Relaxed structures from a DFT study of the W adatom on Si/W-terminated C11b WSi2(103)

They can include metastable forms and reference structures, such as a clean host or a free molecule. Learned potentials proposed many of the starting structures, and made any amorphous part.

A slab (Si50W26), relaxed in r2SCAN with the first 30 atoms held:
76
Lattice="8.0285 -6.1991 0 8.0285 6.1991 0 0 0 23" pbc="T T F"
Si 8.028 -4.475 6.518
W 3.211 -2.416 6.509
W 6.423 -2.416 6.509
W 9.634 -2.416 6.509
W 12.846 -2.416 6.509
Si 1.606 -0.357 6.5
Si 4.817 -0.357 6.5
Si 8.028 -0.357 6.5
Si 11.24 -0.357 6.5
Si 14.451 -0.357 6.5
Si 3.211 1.724 6.518
Si 6.423 1.724 6.518
Si 9.634 1.724 6.518
Si 12.846 1.724 6.518
W 8.028 3.783 6.509
W 6.423 -4.912 8.53
W 9.634 -4.912 8.53
Si 4.817 -2.853 8.521
Si 8.028 -2.853 8.521
Si 11.24 -2.853 8.521
Si 3.211 -0.772 8.54
Si 6.423 -0.772 8.54
Si 9.634 -0.772 8.54
Si 12.846 -0.772 8.54
W 4.817 1.287 8.53
W 8.028 1.287 8.53
W 11.24 1.287 8.53
Si 6.423 3.346 8.521
Si 9.634 3.346 8.521
Si 8.028 5.427 8.54
W 1.602 -1.196 10.541
W 4.822 -1.21 10.547
W 8.027 -1.199 10.541
W 11.241 -1.194 10.546
W 14.445 -1.192 10.547
Si 3.213 0.857 10.543
Si 8.019 -5.327 10.57
Si 6.429 -3.263 10.6
Si 9.623 -3.267 10.571
Si 6.423 0.862 10.551
Si 9.638 0.869 10.561
Si 12.844 0.862 10.579
Si 8.034 2.942 10.563
Si 11.25 2.94 10.583
Si 4.831 2.953 10.556
W 11.265 -3.659 12.53
Si 9.64 -1.585 12.536
W 8.035 -3.686 12.624
Si 3.197 -1.584 12.58
Si 6.443 -1.622 12.613
Si 4.821 0.449 12.572
Si 8.014 0.448 12.573
Si 11.244 0.445 12.621
Si 14.422 0.43 12.625
Si 1.589 0.471 12.589
W 6.422 2.522 12.575
W 9.637 2.532 12.593
Si 8.028 4.577 12.559
W 4.818 -3.66 12.657
Si 12.806 -1.653 12.66
W 12.787 -0.084 14.549
W 6.432 0.03 14.486
W 9.587 0.003 14.474
W 3.148 0.113 14.471
W 8.017 6.148 14.508
Si 4.751 -1.858 14.562
Si 4.844 2.088 14.644
Si 7.994 2.071 14.619
Si 6.515 4.149 14.645
Si 9.694 4.241 14.555
Si 6.489 -4.221 14.696
Si 7.985 -2.025 14.746
Si 11.201 2.014 14.676
W 10.677 -2.399 14.769
Si 9.237 -4.324 15.175
Si 12.715 -2.207 16.157

A slab (Si50W26), relaxed in r2SCAN with the first 30 atoms held:
76
Lattice="8.0285 -6.1991 0 8.0285 6.1991 0 0 0 23" pbc="T T F"
Si 8.028 -4.475 6.518
W 3.211 -2.416 6.509
W 6.423 -2.416 6.509
W 9.634 -2.416 6.509
W 12.846 -2.416 6.509
Si 1.606 -0.357 6.5
Si 4.817 -0.357 6.5
Si 8.028 -0.357 6.5
Si 11.24 -0.357 6.5
Si 14.451 -0.357 6.5
Si 3.211 1.724 6.518
Si 6.423 1.724 6.518
Si 9.634 1.724 6.518
Si 12.846 1.724 6.518
W 8.028 3.783 6.509
W 6.423 -4.912 8.53
W 9.634 -4.912 8.53
Si 4.817 -2.853 8.521
Si 8.028 -2.853 8.521
Si 11.24 -2.853 8.521
Si 3.211 -0.772 8.54
Si 6.423 -0.772 8.54
Si 9.634 -0.772 8.54
Si 12.846 -0.772 8.54
W 4.817 1.287 8.53
W 8.028 1.287 8.53
W 11.24 1.287 8.53
Si 6.423 3.346 8.521
Si 9.634 3.346 8.521
Si 8.028 5.427 8.54
Si 8.027 -5.327 10.545
W 1.606 -1.201 10.538
W 4.806 -1.195 10.546
W 14.462 -1.195 10.546
Si 3.213 0.872 10.545
Si 6.405 -3.251 10.569
Si 9.634 -3.256 10.56
W 8.025 -1.2 10.55
W 11.243 -1.2 10.55
Si 6.426 0.863 10.568
Si 9.634 0.853 10.573
Si 12.843 0.863 10.568
Si 4.835 2.949 10.569
Si 8.023 2.931 10.578
Si 11.245 2.931 10.578
Si 1.606 0.462 12.549
W 4.825 -3.66 12.63
W 8.04 -3.673 12.569
W 11.228 -3.673 12.569
Si 3.178 -1.625 12.577
Si 6.415 -1.596 12.579
Si 9.634 -1.623 12.615
Si 12.853 -1.596 12.579
Si 8.026 0.432 12.627
Si 11.243 0.432 12.627
Si 4.807 0.459 12.582
Si 14.461 0.459 12.583
W 6.415 2.539 12.63
W 9.634 2.501 12.59
Si 8.062 4.574 12.577
Si 4.767 -1.904 14.545
W 0.096 0.037 14.493
W 3.116 0.038 14.493
W 6.354 0.046 14.493
W 12.914 0.046 14.493
Si 6.473 4.295 14.545
W 9.634 -0.071 14.562
Si 9.634 4.136 14.613
Si 6.603 -4.182 14.747
Si 7.813 -1.988 14.689
Si 11.455 -1.988 14.689
Si 4.637 2.018 14.747
Si 8.076 2.016 14.671
Si 11.192 2.016 14.671
W 9.634 -3.979 14.785
Si 9.634 -1.972 16.333

A slab (Si50W26), relaxed in r2SCAN with the first 30 atoms held:
76
Lattice="8.0285 -6.1991 0 8.0285 6.1991 0 0 0 23" pbc="T T F"
Si 8.028 -4.475 6.518
W 3.211 -2.416 6.509
W 6.423 -2.416 6.509
W 9.634 -2.416 6.509
W 12.846 -2.416 6.509
Si 1.606 -0.357 6.5
Si 4.817 -0.357 6.5
Si 8.028 -0.357 6.5
Si 11.24 -0.357 6.5
Si 14.451 -0.357 6.5
Si 3.211 1.724 6.518
Si 6.423 1.724 6.518
Si 9.634 1.724 6.518
Si 12.846 1.724 6.518
W 8.028 3.783 6.509
W 6.423 -4.912 8.53
W 9.634 -4.912 8.53
Si 4.817 -2.853 8.521
Si 8.028 -2.853 8.521
Si 11.24 -2.853 8.521
Si 3.211 -0.772 8.54
Si 6.423 -0.772 8.54
Si 9.634 -0.772 8.54
Si 12.846 -0.772 8.54
W 4.817 1.287 8.53
W 8.028 1.287 8.53
W 11.24 1.287 8.53
Si 6.423 3.346 8.521
Si 9.634 3.346 8.521
Si 8.028 5.427 8.54
W 1.595 -1.195 10.543
W 14.444 -1.198 10.548
Si 3.207 0.847 10.546
Si 8.032 -5.327 10.559
Si 6.438 -3.257 10.598
Si 9.635 -3.261 10.553
W 4.82 -1.206 10.556
W 8.045 -1.194 10.556
W 11.252 -1.193 10.554
Si 6.431 0.855 10.574
Si 9.639 0.861 10.565
Si 12.844 0.874 10.567
Si 4.853 2.947 10.556
Si 8.023 2.939 10.566
Si 11.246 2.944 10.575
W 11.264 -3.698 12.476
W 9.622 2.512 12.548
W 8.017 -3.679 12.579
W 4.796 -3.631 12.633
Si 3.14 -1.576 12.587
Si 6.449 -1.608 12.624
Si 9.676 -1.64 12.606
Si 12.793 -1.596 12.631
Si 4.804 0.447 12.606
Si 8.05 0.424 12.619
Si 1.556 0.48 12.616
Si 11.239 0.457 12.62
Si 14.477 0.481 12.556
W 6.402 2.53 12.646
Si 8.019 4.55 12.595
Si 4.726 -1.811 14.517
W 9.705 -0.052 14.541
W 6.417 0.05 14.491
W 3.083 0.148 14.529
W 12.909 0.197 14.508
W 7.988 6.121 14.543
Si 8.131 2.012 14.644
Si 11.122 2.137 14.631
Si 4.696 2.15 14.639
Si 9.642 4.138 14.61
Si 6.272 4.289 14.609
Si 6.613 -4.144 14.678
W 10.335 -2.993 14.808
Si 7.937 -2.035 14.762
Si 9.253 -4.8 15.943
Si 11.645 -1.321 15.86

A slab (Si50W26), relaxed in r2SCAN with the first 30 atoms held:
76
Lattice="8.0285 -6.1991 0 8.0285 6.1991 0 0 0 23" pbc="T T F"
Si 8.028 -4.475 6.518
W 3.211 -2.416 6.509
W 6.423 -2.416 6.509
W 9.634 -2.416 6.509
W 12.846 -2.416 6.509
Si 1.606 -0.357 6.5
Si 4.817 -0.357 6.5
Si 8.028 -0.357 6.5
Si 11.24 -0.357 6.5
Si 14.451 -0.357 6.5
Si 3.211 1.724 6.518
Si 6.423 1.724 6.518
Si 9.634 1.724 6.518
Si 12.846 1.724 6.518
W 8.028 3.783 6.509
W 6.423 -4.912 8.53
W 9.634 -4.912 8.53
Si 4.817 -2.853 8.521
Si 8.028 -2.853 8.521
Si 11.24 -2.853 8.521
Si 3.211 -0.772 8.54
Si 6.423 -0.772 8.54
Si 9.634 -0.772 8.54
Si 12.846 -0.772 8.54
W 4.817 1.287 8.53
W 8.028 1.287 8.53
W 11.24 1.287 8.53
Si 6.423 3.346 8.521
Si 9.634 3.346 8.521
Si 8.028 5.427 8.54
Si 8.028 -5.324 10.545
W 1.599 -1.196 10.543
W 4.81 -1.203 10.541
W 14.463 -1.198 10.547
Si 3.215 0.862 10.541
Si 6.409 -3.25 10.576
Si 9.631 -3.254 10.556
W 8.028 -1.194 10.553
W 11.243 -1.201 10.552
Si 6.427 0.86 10.572
Si 9.63 0.856 10.574
Si 12.841 0.863 10.567
Si 8.024 2.936 10.588
Si 11.228 2.935 10.574
Si 4.851 2.951 10.556
W 11.265 -3.686 12.512
W 4.798 -3.651 12.619
W 8.013 -3.685 12.561
Si 9.639 -1.664 12.632
Si 3.175 -1.613 12.579
Si 6.428 -1.615 12.608
Si 12.846 -1.604 12.596
Si 4.823 0.445 12.574
Si 8.037 0.421 12.641
Si 11.221 0.418 12.614
Si 1.598 0.503 12.561
Si 14.471 0.454 12.571
W 9.63 2.511 12.599
Si 8.067 4.596 12.593
W 6.409 2.558 12.668
W 8.153 -6.031 14.544
Si 4.744 -1.888 14.537
W 9.667 -0.092 14.526
W 6.371 0.018 14.504
W 3.128 0.057 14.468
W 12.876 0.054 14.47
Si 6.401 -4.16 14.587
Si 9.614 4.205 14.629
Si 6.512 4.371 14.552
Si 7.898 -2.034 14.732
Si 4.669 2.007 14.715
Si 8.111 1.969 14.716
Si 11.156 2.021 14.685
W 9.922 -3.717 14.763
Si 11.546 -1.9 14.971
Si 7.986 -4.034 16.317

A slab (Si50W26), relaxed in r2SCAN with the first 30 atoms held:
76
Lattice="8.0285 -6.1991 0 8.0285 6.1991 0 0 0 23" pbc="T T F"
Si 8.028 -4.475 6.518
W 3.211 -2.416 6.509
W 6.423 -2.416 6.509
W 9.634 -2.416 6.509
W 12.846 -2.416 6.509
Si 1.606 -0.357 6.5
Si 4.817 -0.357 6.5
Si 8.028 -0.357 6.5
Si 11.24 -0.357 6.5
Si 14.451 -0.357 6.5
Si 3.211 1.724 6.518
Si 6.423 1.724 6.518
Si 9.634 1.724 6.518
Si 12.846 1.724 6.518
W 8.028 3.783 6.509
W 6.423 -4.912 8.53
W 9.634 -4.912 8.53
Si 4.817 -2.853 8.521
Si 8.028 -2.853 8.521
Si 11.24 -2.853 8.521
Si 3.211 -0.772 8.54
Si 6.423 -0.772 8.54
Si 9.634 -0.772 8.54
Si 12.846 -0.772 8.54
W 4.817 1.287 8.53
W 8.028 1.287 8.53
W 11.24 1.287 8.53
Si 6.423 3.346 8.521
Si 9.634 3.346 8.521
Si 8.028 5.427 8.54
W 1.621 -1.188 10.548
W 4.815 -1.2 10.546
W 8.028 -1.192 10.524
W 11.242 -1.2 10.546
W 14.436 -1.188 10.548
Si 8.028 -5.318 10.553
Si 6.39 -3.265 10.566
Si 9.667 -3.265 10.566
Si 3.208 0.867 10.587
Si 6.416 0.863 10.573
Si 9.641 0.863 10.573
Si 12.849 0.867 10.587
Si 4.804 2.929 10.598
Si 8.028 2.905 10.558
Si 11.253 2.929 10.598
Si 8.028 4.561 12.345
W 8.028 -3.674 12.5
W 4.834 -3.694 12.604
W 11.223 -3.694 12.605
Si 3.225 -1.643 12.604
Si 6.44 -1.649 12.607
Si 9.616 -1.648 12.607
Si 12.832 -1.642 12.604
Si 4.845 0.439 12.602
Si 8.028 0.448 12.57
Si 11.212 0.439 12.602
W 6.443 2.537 12.596
W 9.613 2.537 12.596
Si 1.613 0.42 12.72
Si 14.445 0.421 12.72
W 3.274 -0.026 14.54
W 6.505 -0.013 14.48
W 9.553 -0.013 14.48
W 12.784 -0.026 14.54
W 8.032 -4.831 14.68
Si 8.029 -2.113 14.681
Si 4.951 -1.922 14.739
Si 11.107 -1.921 14.74
W 8.029 4.656 14.653
Si 4.898 1.855 14.758
Si 11.161 1.856 14.757
Si 8.028 2.088 14.763
Si 5.774 3.939 15.016
Si 10.284 3.939 15.015
Si 5.685 -4.032 15.286
Si 10.377 -4.032 15.29

A slab (Si50W26), relaxed in r2SCAN with the first 30 atoms held:
76
Lattice="8.0285 -6.1991 0 8.0285 6.1991 0 0 0 23" pbc="T T F"
Si 8.028 -4.475 6.518
W 3.211 -2.416 6.509
W 6.423 -2.416 6.509
W 9.634 -2.416 6.509
W 12.846 -2.416 6.509
Si 1.606 -0.357 6.5
Si 4.817 -0.357 6.5
Si 8.028 -0.357 6.5
Si 11.24 -0.357 6.5
Si 14.451 -0.357 6.5
Si 3.211 1.724 6.518
Si 6.423 1.724 6.518
Si 9.634 1.724 6.518
Si 12.846 1.724 6.518
W 8.028 3.783 6.509
W 6.423 -4.912 8.53
W 9.634 -4.912 8.53
Si 4.817 -2.853 8.521
Si 8.028 -2.853 8.521
Si 11.24 -2.853 8.521
Si 3.211 -0.772 8.54
Si 6.423 -0.772 8.54
Si 9.634 -0.772 8.54
Si 12.846 -0.772 8.54
W 4.817 1.287 8.53
W 8.028 1.287 8.53
W 11.24 1.287 8.53
Si 6.423 3.346 8.521
Si 9.634 3.346 8.521
Si 8.028 5.427 8.54
W 1.606 -1.193 10.543
Si 8.036 -5.336 10.552
Si 6.4 -3.25 10.568
Si 9.634 -3.262 10.551
W 4.807 -1.199 10.553
W 8.026 -1.2 10.553
W 11.242 -1.2 10.553
W 14.461 -1.199 10.553
Si 3.204 0.863 10.552
Si 6.43 0.862 10.564
Si 9.634 0.857 10.565
Si 12.838 0.862 10.564
Si 4.84 2.949 10.568
Si 8.025 2.94 10.574
Si 11.243 2.94 10.574
W 8.003 -3.686 12.533
W 11.265 -3.686 12.534
Si 3.169 -1.614 12.596
Si 6.425 -1.595 12.596
Si 9.634 -1.642 12.589
Si 12.844 -1.595 12.595
Si 8.039 0.426 12.62
Si 11.229 0.426 12.62
Si 1.606 0.471 12.614
Si 4.819 0.47 12.571
Si 14.45 0.469 12.572
W 9.634 2.505 12.562
Si 8.071 4.585 12.596
W 4.817 -3.648 12.654
W 6.423 2.551 12.653
W 8.078 -6.127 14.536
W 9.633 -0.122 14.527
W 3.162 0.072 14.536
W 6.397 0.065 14.485
W 12.872 0.064 14.486
W 9.632 -3.475 14.628
Si 4.794 -1.864 14.559
Si 6.447 4.334 14.56
Si 6.5 -4.149 14.689
Si 4.741 2.05 14.689
Si 8.155 2.013 14.684
Si 11.112 2.012 14.685
Si 9.635 4.124 14.654
Si 7.735 -1.918 14.903
Si 11.531 -1.919 14.898
Si 1.606 0.847 16.304

A slab (Si50W26), relaxed in r2SCAN with the first 30 atoms held:
76
Lattice="8.0285 -6.1991 0 8.0285 6.1991 0 0 0 23" pbc="T T F"
Si 8.028 -4.475 6.518
W 3.211 -2.416 6.509
W 6.423 -2.416 6.509
W 9.634 -2.416 6.509
W 12.846 -2.416 6.509
Si 1.606 -0.357 6.5
Si 4.817 -0.357 6.5
Si 8.028 -0.357 6.5
Si 11.24 -0.357 6.5
Si 14.451 -0.357 6.5
Si 3.211 1.724 6.518
Si 6.423 1.724 6.518
Si 9.634 1.724 6.518
Si 12.846 1.724 6.518
W 8.028 3.783 6.509
W 6.423 -4.912 8.53
W 9.634 -4.912 8.53
Si 4.817 -2.853 8.521
Si 8.028 -2.853 8.521
Si 11.24 -2.853 8.521
Si 3.211 -0.772 8.54
Si 6.423 -0.772 8.54
Si 9.634 -0.772 8.54
Si 12.846 -0.772 8.54
W 4.817 1.287 8.53
W 8.028 1.287 8.53
W 11.24 1.287 8.53
Si 6.423 3.346 8.521
Si 9.634 3.346 8.521
Si 8.028 5.427 8.54
W 4.828 -1.195 10.543
W 8.036 -1.198 10.548
Si 3.216 0.847 10.546
Si 8.021 -5.345 10.574
Si 6.428 -3.26 10.566
Si 9.598 -3.252 10.556
W 1.603 -1.206 10.556
W 11.228 -1.193 10.554
W 14.435 -1.194 10.556
Si 6.419 0.872 10.559
Si 9.636 0.874 10.567
Si 12.84 0.861 10.565
Si 4.816 2.937 10.553
Si 8.013 2.942 10.598
Si 11.233 2.944 10.575
W 4.83 -3.687 12.549
W 11.216 -3.698 12.475
W 8.049 -3.669 12.648
Si 3.283 -1.576 12.587
Si 6.431 -1.649 12.595
Si 9.687 -1.596 12.631
Si 12.804 -1.64 12.606
Si 1.619 0.447 12.606
Si 14.43 0.424 12.62
Si 4.866 0.481 12.616
Si 8.003 0.481 12.555
Si 11.241 0.457 12.621
W 6.435 2.521 12.579
W 9.655 2.568 12.633
Si 8.002 4.591 12.624
W 8.034 -6.15 14.491
W 6.463 -0.077 14.542
W 12.775 -0.053 14.541
W 3.34 0.148 14.529
W 9.571 0.196 14.508
Si 9.725 4.388 14.518
Si 6.32 -4.187 14.645
Si 9.756 -4.049 14.638
Si 4.811 -2.061 14.61
Si 8.178 -1.909 14.607
Si 11.357 2.137 14.632
Si 7.839 2.055 14.678
W 12.146 -2.995 14.808
Si 6.515 4.164 14.762
Si 10.834 -1.324 15.858
Si 5.197 1.397 15.947

A slab (Si50W26), relaxed in r2SCAN with the first 30 atoms held:
76
Lattice="8.0285 -6.1991 0 8.0285 6.1991 0 0 0 23" pbc="T T F"
Si 8.028 -4.475 6.518
W 3.211 -2.416 6.509
W 6.423 -2.416 6.509
W 9.634 -2.416 6.509
W 12.846 -2.416 6.509
Si 1.606 -0.357 6.5
Si 4.817 -0.357 6.5
Si 8.028 -0.357 6.5
Si 11.24 -0.357 6.5
Si 14.451 -0.357 6.5
Si 3.211 1.724 6.518
Si 6.423 1.724 6.518
Si 9.634 1.724 6.518
Si 12.846 1.724 6.518
W 8.028 3.783 6.509
W 6.423 -4.912 8.53
W 9.634 -4.912 8.53
Si 4.817 -2.853 8.521
Si 8.028 -2.853 8.521
Si 11.24 -2.853 8.521
Si 3.211 -0.772 8.54
Si 6.423 -0.772 8.54
Si 9.634 -0.772 8.54
Si 12.846 -0.772 8.54
W 4.817 1.287 8.53
W 8.028 1.287 8.53
W 11.24 1.287 8.53
Si 6.423 3.346 8.521
Si 9.634 3.346 8.521
Si 8.028 5.427 8.54
Si 8.035 -5.338 10.55
Si 9.607 -3.242 10.547
W 4.822 -1.202 10.544
W 8.032 -1.189 10.549
W 11.242 -1.194 10.549
Si 3.21 0.85 10.535
Si 6.418 -3.261 10.566
W 1.604 -1.211 10.551
W 14.449 -1.2 10.552
Si 6.422 0.874 10.556
Si 9.641 0.864 10.575
Si 12.84 0.865 10.567
Si 4.833 2.941 10.558
Si 8.02 2.939 10.603
Si 11.232 2.937 10.592
W 11.228 -3.644 12.514
W 4.819 -3.679 12.623
W 8.039 -3.681 12.56
Si 3.227 -1.579 12.58
Si 6.436 -1.646 12.58
Si 12.836 -1.577 12.568
Si 11.234 0.438 12.642
Si 1.607 0.454 12.58
Si 4.838 0.466 12.574
Si 8.002 0.458 12.581
Si 14.507 0.462 12.568
W 6.4 2.516 12.619
Si 8.02 4.576 12.626
Si 9.686 -1.637 12.652
W 9.634 2.532 12.671
W 8.056 -6.158 14.494
W 6.442 -0.067 14.52
W 9.598 0.002 14.535
W 12.916 0.029 14.503
W 3.304 0.155 14.464
Si 6.503 -4.133 14.631
Si 4.762 -1.952 14.553
Si 8.065 -2.005 14.584
Si 9.736 4.349 14.591
Si 9.636 -4.099 14.661
W 11.736 -2.561 14.749
Si 7.911 2.012 14.693
Si 11.27 2.094 14.7
Si 6.423 4.182 14.723
Si 5.25 1.857 15.269
Si 11.27 0.226 16.31

A slab (Si70W36), relaxed in r2SCAN with the first 42 atoms held:
106
Lattice="11.2399 -6.1991 0 0 12.3981 0 0 0 23" pbc="T T F"
W 6.423 -2.416 6.509
W 9.634 -2.416 6.509
Si 1.606 -0.357 6.5
Si 4.817 -0.357 6.5
Si 8.028 -0.357 6.5
Si 0 1.724 6.518
Si 3.211 1.724 6.518
Si 6.423 1.724 6.518
Si 9.634 1.724 6.518
W 1.606 3.783 6.509
W 4.817 3.783 6.509
W 8.028 3.783 6.509
Si 0 5.842 6.5
Si 3.211 5.842 6.5
Si 6.423 5.842 6.5
Si 9.634 5.842 6.5
Si 1.606 7.923 6.518
Si 4.817 7.923 6.518
Si 8.028 7.923 6.518
W 0 9.982 6.509
W 3.211 9.982 6.509
W 9.634 -4.912 8.53
Si 8.028 -2.853 8.521
Si 3.211 -0.772 8.54
Si 6.423 -0.772 8.54
Si 9.634 -0.772 8.54
W 1.606 1.287 8.53
W 4.817 1.287 8.53
W 8.028 1.287 8.53
Si 0 3.346 8.521
Si 3.211 3.346 8.521
Si 6.423 3.346 8.521
Si 9.634 3.346 8.521
Si 1.606 5.427 8.54
Si 4.817 5.427 8.54
Si 8.028 5.427 8.54
W 0 7.486 8.53
W 3.211 7.486 8.53
W 6.423 7.486 8.53
Si 1.606 9.545 8.521
Si 4.817 9.545 8.521
Si 0 11.627 8.54
W 4.816 -1.204 10.542
W 8.031 -1.202 10.547
Si 3.212 0.86 10.541
W -0.001 4.995 10.543
W 3.213 5.008 10.544
W 9.634 5.01 10.544
W 1.601 11.202 10.545
Si 6.425 -3.261 10.598
Si 9.643 -3.266 10.605
Si 0.001 0.872 10.563
Si 6.429 0.865 10.553
Si 9.629 0.862 10.555
Si 1.6 2.934 10.565
Si 8.03 2.947 10.564
Si 11.235 2.939 10.568
Si 4.838 2.954 10.56
W 6.417 5.008 10.551
Si 1.604 7.068 10.557
Si 4.817 7.065 10.577
Si 8.021 7.072 10.572
Si 3.212 9.141 10.575
W 3.241 2.542 12.519
Si 1.617 4.614 12.532
W 8.027 -3.665 12.642
Si 3.2 -1.586 12.586
Si 6.404 -1.601 12.593
Si 9.661 -1.632 12.612
Si 8.025 0.443 12.59
Si 11.22 0.439 12.571
Si 1.597 0.471 12.59
Si 4.812 0.468 12.56
W 0.027 2.512 12.621
W 6.434 2.54 12.589
W 9.622 2.522 12.578
Si 8.037 4.608 12.575
Si 11.238 4.562 12.578
Si 3.207 6.646 12.608
Si 6.396 6.637 12.638
Si 9.649 6.652 12.592
W 1.601 8.726 12.591
W 4.801 8.74 12.63
Si 4.779 4.555 12.654
W 9.646 0.003 14.489
W 3.149 0.122 14.472
W 6.39 0.053 14.471
W 4.724 6.125 14.544
W 11.224 6.118 14.523
W 1.555 6.198 14.471
W 8.085 6.245 14.494
Si 4.776 -1.889 14.582
Si 7.984 -1.908 14.556
Si 4.839 2.107 14.64
Si 11.193 2.061 14.61
Si 6.543 4.23 14.63
Si 9.589 4.188 14.588
Si 1.679 10.426 14.559
Si 9.777 -4.173 14.729
Si 8.026 2.033 14.668
Si 3.157 8.225 14.678
Si 6.372 8.186 14.669
Si 11.201 -2.036 14.763
W 2.639 3.792 14.767
Si 1.203 1.853 15.22
Si 4.701 4.013 16.128

A slab (Si70W36), relaxed in r2SCAN with the first 42 atoms held:
106
Lattice="11.2399 -6.1991 0 0 12.3981 0 0 0 23" pbc="T T F"
W 6.423 -2.416 6.509
W 9.634 -2.416 6.509
Si 1.606 -0.357 6.5
Si 4.817 -0.357 6.5
Si 8.028 -0.357 6.5
Si 0 1.724 6.518
Si 3.211 1.724 6.518
Si 6.423 1.724 6.518
Si 9.634 1.724 6.518
W 1.606 3.783 6.509
W 4.817 3.783 6.509
W 8.028 3.783 6.509
Si 0 5.842 6.5
Si 3.211 5.842 6.5
Si 6.423 5.842 6.5
Si 9.634 5.842 6.5
Si 1.606 7.923 6.518
Si 4.817 7.923 6.518
Si 8.028 7.923 6.518
W 0 9.982 6.509
W 3.211 9.982 6.509
W 9.634 -4.912 8.53
Si 8.028 -2.853 8.521
Si 3.211 -0.772 8.54
Si 6.423 -0.772 8.54
Si 9.634 -0.772 8.54
W 1.606 1.287 8.53
W 4.817 1.287 8.53
W 8.028 1.287 8.53
Si 0 3.346 8.521
Si 3.211 3.346 8.521
Si 6.423 3.346 8.521
Si 9.634 3.346 8.521
Si 1.606 5.427 8.54
Si 4.817 5.427 8.54
Si 8.028 5.427 8.54
W 0 7.486 8.53
W 3.211 7.486 8.53
W 6.423 7.486 8.53
Si 1.606 9.545 8.521
Si 4.817 9.545 8.521
Si 0 11.627 8.54
W 8.024 -1.189 10.543
W 6.427 5.01 10.543
W 1.606 11.206 10.543
Si 6.417 -3.255 10.588
Si 9.62 -3.246 10.556
W 4.811 -1.201 10.556
W 11.238 -1.202 10.554
Si 0.007 0.857 10.554
Si 3.204 0.857 10.554
Si 6.42 0.872 10.554
Si 9.642 0.867 10.567
Si 1.606 2.931 10.554
Si 8.034 2.945 10.588
Si 11.237 2.937 10.573
Si 4.831 2.953 10.556
W 3.213 4.997 10.554
W 9.64 4.998 10.556
Si 1.606 7.058 10.561
Si 4.809 7.066 10.567
Si 8.031 7.071 10.554
Si 3.214 9.136 10.573
W 11.212 -3.691 12.534
W 3.239 2.508 12.534
W 8.049 -3.648 12.63
Si 3.171 -1.628 12.604
Si 6.415 -1.591 12.582
Si 9.643 -1.594 12.592
Si 1.605 0.459 12.627
Si 4.816 0.461 12.579
Si 8.024 0.47 12.586
W 9.64 2.544 12.631
W 6.402 2.551 12.63
Si 1.606 4.557 12.581
Si 4.808 4.605 12.591
Si 8.036 4.609 12.582
Si 0.013 6.617 12.617
Si 3.198 6.617 12.617
Si 6.427 6.669 12.586
Si 9.635 6.661 12.579
W 1.606 8.702 12.555
W 4.811 8.743 12.631
Si 0.04 10.77 12.604
W 0.035 0.048 14.54
W 3.176 0.048 14.54
W 6.41 0.048 14.491
W 9.611 0.055 14.483
W 1.606 6.067 14.524
W 8.041 6.247 14.491
W 4.84 6.254 14.483
Si 4.834 -1.9 14.564
Si 7.998 -1.901 14.566
W 1.605 2.712 14.605
Si 6.453 4.298 14.566
Si 9.617 4.299 14.564
Si 1.605 10.31 14.642
Si 9.685 -4.176 14.688
Si 4.766 2.023 14.688
Si 7.999 2.079 14.673
Si 0.137 8.198 14.678
Si 3.074 8.198 14.678
Si 6.453 8.278 14.673
Si 10.944 -1.935 14.897
Si 3.507 4.264 14.897
Si 1.605 0.844 16.288
